Simulation summary

A (001) slab of Mg-Sn-Bi compound Mg6Sn5Bi [Immm] (d_slab = 14.5 Å) was studied in r2SCAN+D3(BJ) (remark: doubtful: the cells may differ in a second way, such as a distortion that only some of them made, so their differences needn't come from the stated change), where its work function equals 3.8 eV.